formula, case, theory, remark, activation barrier from the separately adsorbed reactants [eV]
the reaction Ti(N(CH3)2)2Cl2* + AlH2* → Ti(N(CH3)2)2Cl* + AlH2Cl* on Al-terminated γ-TiAl(110), -, rev-vdW-DF2, this method missed its lab check, 0.55
the reaction HfCl4* + H* → HfCl3* + HCl* on Hf/N-terminated HfN(100), -, RPBE//rev-vdW-DF2, "the program warned about an electronic state; freeing the products takes more than this barrier; probably too high; only an estimate, as no saddle converged; a reactant or product has no intact minimum", 2.91
reaction Ir(acac)* + H* → Ir* + Hacac* on Ir(211), "Hacac: acetylacetone (enol), acac: acetylacetonate", optB88-vdW//rev-vdW-DF2, the same calculation in rev-vdW-DF2 missed its lab check; a much lower path may exist; DFT didn't follow the whole path, 1.14
step Ta(CH3)3Cl2* + H* → Ta(CH3)3Cl* + HCl* on TaSi2(10-12) with Si termination, -, RPBE//rev-vdW-DF2, -, 1.15
reaction PhEt* + O* → cyclo[C(CHCH3)CHCHCHCHCH]* + OH* on Mo(321), PhEt: ethylbenzene, optB88-vdW//rev-vdW-DF2, the same calculation in rev-vdW-DF2 missed its lab check, 1.16
reaction RuCp2* + H* → Ru(Cp)* + CpH* on Ru(10-15), -, rev-vdW-DF2, "this method missed its lab check; only an estimate, as no saddle converged", 1.44
conversion of surface-bound Me-amd and HCOOH into surface-bound HMe-amd and HCOO on rhodium (111), "HMe-amd: N,N'-dimethylacetamidine, Me-amd: N,N'-dimethylacetamidinate", r2SCAN+rVV10//rev-vdW-DF2, the same calculation in rev-vdW-DF2 missed its lab check; the slab's lower magnetic state isn't used, 0.24
reaction ScHCl2* + H* → ScCl2* + H2* on the Al/Sc-terminated Al3Sc(111) surface, -, rev-vdW-DF2, "this method missed its lab check; the saddle is only one stage's, and another may be higher; DFT didn't follow the whole path", 0.87
the reaction NH3* + O* → NH2* + OH* on Si-terminated C54-TiSi2(111), -, r2SCAN+rVV10//rev-vdW-DF2, the same calculation in rev-vdW-DF2 missed its lab check, 0.68
bimolecular surface reaction of WOF4 and BH2 adsorbates to WOF3 and BH2F adsorbates on the (110) face of tungsten, -, optB88-vdW//rev-vdW-DF2, the same calculation in rev-vdW-DF2 missed its lab check, 0.76